First-principles data

| Compound | Functional | Nearest surface Ir distance from adsorbate Si [Å] | F-Si bond length of the adsorbed species [Å] | Si-H bond length of the adsorbed species [Å] |
|---|---|---|---|---|
| SiH2F* on Ir(111) | rev-vdW-DF2 | 2.37 | 1.63 | 1.50 |